## hafnium(IV) oxide in No. 29, Al_Hf–Ta_Hf, charge -1, spin 1/2, about C1 symmetry, nucleus: Hf with 7 O at 2.08 to 2.26 Å, 3.36 Å from the atom with the most spin
HSE06 hybrid DFT results
remark: hardly checked against measurements for such a metal; the electron may be partly the host's own; the isotropic part lacks core polarization
¹⁷⁷Hf Fermi contact hyperfine interaction: 14.0 MHz
axial part (A∥ − A_iso)/2 of the ¹⁷⁷Hf hyperfine tensor: -0.42 MHz